First-principles data

DFT (r2SCAN) gives TiNiPtIn in F-43m a computed electronic band gap Eg with SOC included of 0.00 eV.